First-principles data

Formula, Symmetry, Theory, Remark, Result
Ga2 Se2 Te1, No. 8, PET-OMAD-S+D3(BJ) (machine-learned potential), doubtful: the cell and its end members may not have kept one structure, energy of mixing from Ga2Se3 and Ga2Te3 in the C2/m structure 16.66 meV/atom
RbSnScF6, P1, PET-MAD-S 1.6 (machine-learned potential), doubtful, volume 17.0 Å³ per atom
ZrAuBr6 (zirconium gold bromide), No. 2, r²SCAN+rVV10+SOC, -, formation energy -1.19 eV per atom
Ag2 B1 In1 S4, No. 82, HSE06, -, calculated band gap 2.15 eV